With RPBE, we obtain for a (011)-oriented Bi4In4Ba3 surface [Immm] a RPBE molecular adsorption energy of CO2 of -0.15 eV.

Calculations on a (112)-oriented Al2Zn2Ce surface [I4/mmm] with RPBE yield a RPBE molecular adsorption energy of CO2 of -0.47 eV.

Calculations on a (101)-oriented GaY2As surface [Cmcm] with RPBE yield a RPBE molecular adsorption energy of CO2 of -1.32 eV.